Calculated properties

Si(100)-(2×1):H with one H on each dimer atom, etch step (*Ge)2(*SiH)SiF + HF(g) → (*Ge)(*SiH)SiF2 + *GeH (HF breaking the Si-Ge back bond; Ge in place of two of the site's Si neighbours), in-plane supercell area: 1.18 nm2
functional: HSE06-D3(BJ)//r²SCAN+rVV10
remark: r2SCAN+rVV10 missed its lab check on barriers
activation barrier relative to the adsorbed state: 1.62 eV
ΔE$_{TS}$ (relative to the separated reactants): 1.31 eV
E$_a$,rev: 1.84 eV

3C-SiC in F-43m, Fe on Si's site, charge -1, 5 unpaired electrons, no free-carrier scattering, 1e20 defects/cm³, 300 K, relaxation-time approximation
functional: HSE06 (partly with r²SCAN force constants) + T-matrix and Boltzmann transport
remark: the same calculation in r2SCAN missed its lab check on dopants that give free carriers; the defect's scattering is probably a little low; leaves out scattering by the defect's spin or reorientation; may not be converged in the phonon mesh
phonon frequency at 50% cumulative lattice thermal conductivity: 3.0 THz
phonon MFP at 50% thermal conductivity accumulation: 1100 nm

(010) surface of YF$_3$, reaction YH* + 2 F* → Y vacancy + YHF2(g) at a top Y atom (originally bonded to 8 F), in-plane supercell area: 1.66 nm2
functional: rev-vdW-DF2//r²SCAN+rVV10
remark: not checked against measurements
desorption energy of the etching product: 5.57 eV

bare RuAl(110), surface Ru atom (bonded to 6 Al and 4 Ru, and to C and Si of the adsorbate; 0.2 Å above the adsorbate-free surface's top heavy atom) beside reacted SiHMe3 (split into C2H6Si (on Ru), H (on Ru) and CH3 (on Ru)), coverage 1.00 per nm²
functional: RPBE ΔSCF on r²SCAN+rVV10 geometries
remark: its lab check passed, but had no case like this; its calibration, in a metal, may not carry over; other products may be lower
Ru 3d5/2 core-electron binding energy (CEBE) from E$_F$ on a scale anchored to one measured line: 279.10 eV

a-SiO$_2$ with 4.1 F atoms/nm², etch step (*O)SiF3 + CF2(g) → SiF3-CF2-*O (CF2 inserting into the Si-O back bond; once the site has reacted with 1 HF), at a site with one Si that starts bonded to F at 1.56, F at 1.57, F at 1.57 and O at 1.61 Å, whose 1.61 Å bond breaks, 1.45 nm² cell
functional: RPBE//r²SCAN+rVV10
remark: not checked against measurements; one patch of a glass that a learned potential made; one site of one small amorphous model; the surface is metastable, as it has a lower form
binding energy of the reactant to the surface (negative if bound): 0.06 eV
E$_{rxn}$ (product minus isolated reactants): -0.36 eV

an extra Ge atom in amorphous SiO2, charge +1, Fermi level at mid-gap, mean over cells' lowest sites
functional: r²SCAN
remark: not checked against measurements; a learned potential made the glass
E$_{sol}$ (ref. bulk Ge): 2.92 eV
E$_{sol}$ (ref. free Ge atom): -0.96 eV

an adlayer of SiCl on Pt(111), 1.29 nm² cell
functional: RPBE//rev-vdW-DF2
mean energy of formation per adspecies at a surface density of 0.8 nm⁻², relative to SiH$_4$(g), HCl(g) and H$_2$(g): -2.66 eV
mean energy of formation per adspecies at a surface density of 3.1 nm⁻², relative to SiH$_4$(g), HCl(g) and H$_2$(g): -2.51 eV
mean energy of formation per adspecies at a surface density of 6.2 nm⁻², relative to SiH$_4$(g), HCl(g) and H$_2$(g): -2.33 eV
mean energy of formation per adspecies at a surface density of 7.0 nm⁻², relative to SiH$_4$(g), HCl(g) and H$_2$(g): -2.23 eV

amorphous In$_2$O$_3$, In atom (neighbours O at 2.03, 2.10, 2.16, 2.20 and 2.25 Å; nearest metal In at 3.32 Å; 2.56 Å from the defect) at interstitial H (charge +1; as a hydroxyl; nearest metals In at 2.6 Å, In at 2.7 Å, In at 2.8 Å, In at 2.9 Å and In at 3.1 Å)
functional: r²SCAN
remark: not checked against measurements; a learned potential made the glass; without the cell's charged background, about 0.2 eV higher per unit of positive charge; with the core hole its sign may differ
In 1s BE shift (initial state only) vs. mean In BE of the defect-free film: 0.31 eV
In 1s BE shift (initial state only, same atom, defective minus pristine): 0.47 eV

aqueous cleavage of the Si-N bond of Si(NH2)3-NHSiH3 (a cluster model of silicon nitride) by water (helped by NH4⁺), 3 extra explicit H2O, [etchant] = 1 M, associative pathway
functional: LC-ωPBE-D3(BJ)/SMD//B3LYP-D4
remark: this method missed its lab check; the change with temperature is unreliable; probably overstates the barrier, as another protonated group would leave first; ωB97M-V's Si-N barriers are far below those from measured etch rates
log10 of the reaction rate per bond in 1/s from the Eyring equation at 80 °C with 1 M etchant: 5.1

Al in Fm$\bar{3}$m, #225, pair of substitutional silicon (replacing aluminum) and interstitial hydrogen atoms, separated by 3.26 Å, 2 host atoms adjacent to both, 4 Al around H, 108-site supercell
functional: PBEsol on rescaled r²SCAN geometries
remark: not checked against measurements; takes r2SCAN's k-mesh correction, which is too large for this functional
E$_{bind}$ (> 0 attractive, < 0 repulsive): -0.013 eV

surface reaction between IrCl(CO)$_3$* and Zn(C$_2$H$_5$)* giving Zn(C$_2$H$_5$)Cl* and Ir(CO)$_3$* on iridium (111)
functional: RPBE//rev-vdW-DF2
remark: no saddle, and the path may rise further; the top lies below the separated reactants or products
forward barrier on the proposed reaction coordinate, measured from the reactants adsorbed apart from each other: -0.07 eV

LaNi$_2$Sn$_2$ in I4/mmm, #139, crystal structure from r2SCAN
functional: HSE06
average Fermi velocity: 7.21 ×10⁵ m/s

rutile NbO$_2$ in P4$_2$/mnm, #136, crystal structure from r2SCAN
functional: PBEsol
remark: the lattice has imaginary phonons at 295 K in one or more functionals
resistivity–mean free path product for transport along a, constant-λ approximation: 17.6 ×10⁻¹⁶ Ω m²
c-axis ρ₀λ figure of merit in the constant-mean-free-path approximation: 6.05 ×10⁻¹⁶ Ω m²
ρλ product (constant mean free path, from the direction-averaged conductivity): 10.8 ×10⁻¹⁶ Ω m²

free pair of neutral technetium and thallium atoms, lowest electronic state found, head-on collision, vs. center-of-mass energy
functional: scalar-relativistic Hartree-Fock
remark: not checked against measurements; lacks spin-orbit coupling, which matters here
minimum interatomic separation R$_{min}$ in a collision at 3 eV: 2.177 Å
minimum interatomic separation R$_{min}$ in a collision at 10 eV: 1.870 Å
minimum interatomic separation R$_{min}$ in a collision at 30 eV: 1.589 Å
minimum interatomic separation R$_{min}$ in a collision at 100 eV: 1.261 Å

the reaction Ti(C2H5)Cl3* → Ti(C2H4)Cl3* + H* on Al-terminated γ-TiAl(110)
functional: optB88-vdW//rev-vdW-DF2
remark: this method puts whole depositions too far uphill
Δ$_r$E for separately adsorbed species: 0.10 eV

NiSi in Pnma, #62, freestanding 1.84-nm-thick (010)-oriented thin film, 11 atomic layers thick, top surface covered by an ordered oxygen overlayer at 3.5 atoms nm⁻², T = 300 K, current ∥ [001]
functional: r²SCAN
remark: not checked against measurements
ballistic conductance divided by width (G$_b$/W): 7.98 G₀/nm
specific ballistic conductance G$_b$/A: 0.337 ×10¹⁵ S/m²
ballistic G/A as a fraction of the bulk value: 0.670
σ/σ$_{bulk}$ in the constant relaxation time approximation with τ = τ$_{bulk}$: 0.376
ballistic conductance relative to the clean film along the same crystal direction: 0.766

missing oxygen atom in amorphous Ga-Zn oxide with an Ga-to-Zn atomic ratio of 1:1, sample #6, 162 atoms
functional: HISS + transition-state theory with r²SCAN prefactors
remark: a learned potential made the glass; not checked against measurements
Arrhenius E$_a$ of defect diffusivity D, charge +2, 100–400 °C: 1.61 eV
log10 D$_0$ (cm²/s), q = +2, 100–400 °C: -2.3

free pair of neutral fluorine and iron atoms, most stable electronic state found, E = 0 for the dissociated atoms
functional: scalar-relativistic MP2
remark: not checked against measurements
E$_{int}$ at R = 1.5 Å: -3.416 eV

Mn at the Σ17 (530)[001] symmetric tilt grain boundary in bcc Mo, one solute atom per 0.87 nm²
functional: r²SCAN
remark: only its sign was checked against measurements
Δ(2γ_int) per solute atom in the Rice-Wang model, solute at its most stable site on either fracture surface (negative = embrittling): -0.84 eV
work of separation with solute minus that without, per area (solute at the most stable site of either fracture surface): -0.15 J/m2

amorphous In-Zn oxide (In:Zn = 2:1), O atom (bonded to 3 In and 1 Zn; 3.20 Å from the defect) at an O vacancy holding two H (charge 0; as two H on metals; the missing O was bonded to 4 In; nearest metals In at 2.1 Å, In at 2.2 Å, In at 2.7 Å, In at 3.0 Å and In at 3.5 Å)
functional: r²SCAN
remark: not checked against measurements; a learned potential made the glass; the structure isn't a minimum in HSE06; with the core hole its sign may differ
O 1s BE shift (initial state only) vs. mean O BE of the defect-free film: -0.52 eV
O 1s BE shift (initial state only, same atom, defective minus pristine): -0.36 eV

polar orthorhombic (Pca21) Hf$_{0.5}$Zr$_{0.5}$O$_2$ with Er on 6.25% of the cation sites and compensating vacancies on 1.56% of the O sites, Hf$_{15}$Zr$_{15}$Er$_2$O$_{63}$ SQS (one configuration), (001) film, in-plane strain -2% biaxial, single domain, long axis labelled 1, polarization axis labelled 3 with its sense taken from the fluorite parent
functional: r²SCAN+rVV10
clamped-ion piezoelectric stress constant e33: 0.64 C m⁻²
ion-relaxation contribution to e33: -1.53 C m⁻²
clamped-ion component C33 of the elastic tensor: 450 GPa

the reaction Al(N(CH3)2)3* + RhCl(PF3)2* → Al(N(CH3)2)3Cl* + Rh(PF3)2* on Al/Rh-terminated RhAl(110)
functional: rev-vdW-DF2
remark: this method missed its lab check; the saddle is only one stage's, and another may be higher; a much lower path may exist; DFT didn't follow the whole path
energy barrier measured from the isolated adsorbed reactants: 2.20 eV

elementary step Rh(CH$_2$CHCH$_2$)$_2$(CH$_2$CHCH)* + * → Rh(CH$_2$CHCH$_2$)$_2$* + CH$_2$CHCH* on Rh(211)
functional: r²SCAN+rVV10//rev-vdW-DF2
remark: this method puts whole depositions too far uphill; the slab's lower magnetic state isn't used
Δ$_r$E for separately adsorbed species: -0.55 eV

β-Si$_3$N$_4$ (0001) surface without adsorbates, B atom (bonded to 3 Cl, and to N of the surface) of intact adsorbed BCl3, adsorbed at an areal density of 0.67/nm²
functional: r²SCAN on r²SCAN+rVV10 geometries
remark: the surface is metastable, as it has a lower form; at best metastable, as a reacted form is lower; less sure, as electrons probably drifted into a level that the hole pulls down
Bader atomic charge q(B) in the core-hole final state, hole charge counted: 0.71 e
Bader electrons gained by the adsorbate upon core-hole creation (overestimates the charge transfer): 0.77